Computed values

crystal & symmetry & functional & result \\
\hline
Ag1 K1 Np1 S3 & Cmcm & r2SCAN & compression modulus 33 GPa \\
C$_{8}$H$_{5}$F & P2$_{1}$ & r2SCAN+rVV10 & 46 component of the elastic stiffness tensor in Voigt notation -1.0 GPa \\
Pt1 S1 Sb1 & P2$_{1}$3 & r2SCAN & perceptual lightness L* 69; CIE a* -5; color parameter b* -2; C* value in CIELAB color space 5 \\
Br2 Cl4 K2 Pa1 & I4/mmm & r2SCAN+rVV10 & μ_0M_s 0.041 T \\
Hg1 Po1 Sn1 & P4/nmm & r2SCAN+rVV10 & real part of the relative permittivity at 633 nm -6.1; imaginary part of the dielectric function at 633 nm 32 \\
Cu1 Mg3 Rh2 & P4/mmm & r2SCAN & real part of the relative permittivity at 633 nm -11; imaginary part of the dielectric function at 633 nm 17 \\
YIrAl11 & C2/m & r2SCAN & interband ε$_{2}$ at 0.5 eV 157; interband ε$_{2}$ at 0.75 eV 99; interband ε$_{2}$ at 1 eV 69; interband ε$_{2}$ at 1.25 eV 54; interband ε$_{2}$ at 1.5 eV 44; interband ε$_{2}$ at 2 eV 28 \\
KCe3Br8 & C2/m & r2SCAN+U & m$_{h}$* (∥ b) 8.0 m_e \\
La2 Pd1 Zn3 & Fmmm & r2SCAN & hyperbolic bandwidth 0.00 eV; mean imaginary part of the interband dielectric function from 800 to 2500 nm 46 \\
A15 V3As & Pm-3n & r2SCAN & shear modulus G 117 GPa; tensile modulus 297 GPa; Poisson's coefficient ν 0.26; crystallographic density D$_{x}$ 7.27 g/cm³; bulk modulus (K) 208 GPa; Ranganathan–Ostoja-Starzewski anisotropy index 0.16 \\
As2 Na3 O14 Sb3 & P2$_{1}$/c & r2SCAN & mean Na Bader volume 8.9 Å³; mean Sb Bader volume 8.8 Å³; mean As Bader volume 7.8 Å³; mean O Bader volume 15.2 Å³ \\
Am1 K1 O12 W4 & P4/mmm & r2SCAN+U & DOS(E$_{F}$) 0.18 per eV per atom \\